DFT results

Formula & Space group & System & Functional & Remark & Al–Al bond length (most elongated bond, biaxial strain ε = 12%) [Å] & Al–Al bond length (most elongated bond, biaxial strain ε = 14%) [Å] & Al–Al bond length (most elongated bond, biaxial strain ε = 16%) [Å] & Al–Al bond length (most elongated bond, biaxial strain ε = 18%) [Å] & Al–Al bond length (most elongated bond, biaxial strain ε = 20%) [Å] & Al–Al bond length (most elongated bond, biaxial strain ε = 22%) [Å] \\
\hline
PtAl2 & Fm-3m & fluorite-type structure, in biaxial tension in (100), equal strains in the plane, free along its normal & r2SCAN & past the first instability in r2SCAN & 3.303 & 3.362 & 3.421 & 3.480 & 3.539 & 3.598 \\